Simulation summary

Compound  Symmetry  Theory  Result
rhombohedral LaZrAs$_2$  R$\bar{3}$m  r2SCAN  single-crystal elastic constant C11 161 GPa; single-crystal elastic constant C12 47.6 GPa; single-crystal elastic constant C13 70.6 GPa; single-crystal elastic constant C33 156 GPa; single-crystal elastic constant C44 78.9 GPa; single-crystal elastic constant C14 28.3 GPa
monoclinic Sc$_2$Ir$_2$Ga$_3$  C2/m  r2SCAN  dip position in the reflection spectrum 520 nm; reflectance at the local minimum of the reflection spectrum 43 %
AgNO3  P21212  r2SCAN  m$_h$* (∥ a) 3.3 m_e; hole effective mass along [001] 4.1 m_e; hole effective mass along [010] 6.9 m_e
Ag(NH3)I  P21/m  r2SCAN+rVV10  main component V$_{zz}$ of the EFG tensor at Ag -16.7 ×10²¹ V/m²; (V$_{xx}$ − V$_{yy}$)/V$_{zz}$ at the Ag site 0.60; main component V$_{zz}$ of the EFG tensor at N -5.28 ×10²¹ V/m²; (V$_{xx}$ − V$_{yy}$)/V$_{zz}$ at the N site 0.03; magnitude of C$_Q$(N) 2.61 MHz; highest-frequency N NQR line 1.97 MHz
AgAuCr2Se4  P-6m2  r2SCAN  main component V$_{zz}$ of the EFG tensor at Ag -20.8 ×10²¹ V/m²; (V$_{xx}$ − V$_{yy}$)/V$_{zz}$ at the Ag site 0.00; main component V$_{zz}$ of the EFG tensor at Cr 1.28 ×10²¹ V/m²; (V$_{xx}$ − V$_{yy}$)/V$_{zz}$ at the Cr site 0.00; magnitude of C$_Q$(Cr) 4.65 MHz; highest-frequency Cr NQR line 2.32 MHz
rhombohedral Zr$_2$WAl$_3$  R$\bar{3}$m  r2SCAN  bare conduction-electron plasma energy E$_p$ 3.68 eV; lowest principal unscreened plasma frequency 2.96 eV; lowest plasmon frequency 17.13 eV; solar absorptivity of the opaque material 44 %; visible transmittance T$_{vis}$ at a film thickness of 10 nm 27 %; spectral width of the hyperbolic regime 0.00 eV
hexagonal RaMn(CO$_3$)F$_2$  P6$_3$/m  r2SCAN+U  mean Bader basin volume V$_{Bader}$ of Ra 26.2 Å3; mean Bader basin volume V$_{Bader}$ of Mn 10.2 Å3; mean Bader basin volume V$_{Bader}$ of C 2.9 Å3; mean Bader basin volume V$_{Bader}$ of O 13.3 Å3; mean Bader basin volume V$_{Bader}$ of F 14.6 Å3
orthorhombic Y$_6$Pt$_2$Al  Immm  r2SCAN  interband contribution to ε$_2$ at 3 eV 9.5; interband contribution to ε$_2$ at 5 eV 7.4
monoclinic ZnFeSnF$_6$  C2  r2SCAN+U  absolute local spin moment on Fe including SOC 3.42 Bohr magnetons; total spin mag. moment incl. SO coupling 4.00 μB per formula unit
rhombohedral SrCaN  R3m  r2SCAN+rVV10  magnitude of C$_Q$(Ca) 1.60 MHz; highest-frequency Ca NQR line 0.342 MHz; main component V$_{zz}$ of the EFG tensor at N 1.11 ×10²¹ V/m²; (V$_{xx}$ − V$_{yy}$)/V$_{zz}$ at the N site 0.00; magnitude of C$_Q$(N) 0.551 MHz; highest-frequency N NQR line 0.413 MHz
monoclinic Fr$_2$Zn$_2$Se$_3$  C2/m  r2SCAN+rVV10  conduction-band effective mass 0.20 m_e
orthorhombic SrPd$_2$Zn$_3$  Cmcm  r2SCAN  DOS(E$_F$) 0.37 per eV per atom
orthorhombic Fe$_4$Rh$_3$Pt  Pmma  r2SCAN  E$_f$ -0.22 eV per atom
triclinic CsIn(HPO$_4$)$_2$  P$\bar{1}$  r2SCAN  mean Bader basin volume V$_{Bader}$ of Cs 35.6 Å3; mean Bader basin volume V$_{Bader}$ of In 11.3 Å3; mean Bader basin volume V$_{Bader}$ of H 1.4 Å3; mean Bader basin volume V$_{Bader}$ of P 2.8 Å3; mean Bader basin volume V$_{Bader}$ of O 16.0 Å3
cubic GaCr$_2$Se$_4$  Fd$\bar{3}$m  r2SCAN  unscreened plasma frequency 2.31 eV; root-mean-square Fermi velocity 3.99 ×10⁵ m/s; resistivity–mean free path product (ρλ) 39.3 ×10⁻¹⁶ Ω m²; transport spin polarisation 28 %
orthorhombic C$_{15}$HClF$_{10}$N$_2$O$_2$  Cmc2$_1$  r2SCAN+rVV10  electron occupation of the 2p subshell per carbon atom 2.2; normalized first moment of the occupied C 2p projected density of states about the VBM -5.77 eV; electron occupation of the 1s subshell per hydrogen atom 0.6; normalized first moment of the occupied H 1s projected density of states about the VBM -5.84 eV; electron occupation of the 2p subshell per oxygen atom 4.6; normalized first moment of the occupied O 2p projected density of states about the VBM -3.19 eV
Mg3Ga2S6  R3  r2SCAN  electron eff. mass (ab plane) 0.39 m_e; electron mass parallel to the c-axis 0.42 m_e
rhombohedral Cr$_4$SnTe$_8$  R$\bar{3}$m  r2SCAN+rVV10  magnetization 0.34 T; degree of spin polarisation at the Fermi energy 40 %
triclinic C$_{12}$H$_{10}$Cl$_2$HgN$_4$  P$\bar{1}$  r2SCAN+rVV10  effective mass of holes at an angle of 4° to [1$\bar{1}$$\bar{1}$] 1.4 m_e; effective mass of holes at an angle of 10° to [1$\bar{1}$1] 8.2 m_e; effective mass of holes at an angle of 16° to [110] 20 m_e
cubic Ag$_3$(SO$_4$)F  P$\bar{4}$3m  r2SCAN  electron effective mass for density of states calculations 0.43 m_e; effective conduction band density of states (300 K) 7.2e+18 cm^-3; hole effective mass 1.6 m_e; hole DOS mass m$_{dh}$ 3.1 m_e; effective density of states at the valence band edge at 300 K 1.4e+20 cm^-3; energy spacing of the two uppermost valence bands 0.12 eV
orthorhombic TiTa$_5$Mo$_6$  Immm  r2SCAN  reflectivity for light of wavelength 450 nm 50 %; reflectivity for light of wavelength 550 nm 50 %; reflectivity for light of wavelength 633 nm 52 %; reflectivity for light of wavelength 650 nm 54 %
orthorhombic HfIrAl  Pnma  r2SCAN  G-modulus 40.6 GPa; Young's modulus 113 GPa; transverse contraction ratio 0.39; crystal density 12.9 g cm⁻³; bulk modulus 177 GPa; universal anisotropy index A^U 5.2
tetragonal LiMgCdF$_6$  P4$_2$nm  HSE06  calculated energy gap for one spin direction 7.95 eV
Mg3Mo2O8(SeO3)  P-1  r2SCAN  mean Bader effective charge Q$_B$ of Mg 1.77 e; mean Bader effective charge Q$_B$ of Mo 2.82 e; mean Bader effective charge Q$_B$ of Se 2.07 e; mean Bader effective charge Q$_B$ of O -1.18 e